cubic CdO(100) with a rhombohedral Al₂O₃(0001) overlayer; r²SCAN+rVV10; work of separation (WoS) 1.76 J m-2; shortest interatomic distance across the interface 1.79 Å; interface dipole Δ -0.459 eV
Fm-3m Au(100) on Fm-3m NaF(100); r²SCAN+rVV10 (remark: this method failed a lab check: work of separation); work of separation (WoS) 0.403 J m-2